crystal  space group  method  formation energy [eV per atom]
Sr3Fe8B6  Fmmm  PBE  -0.06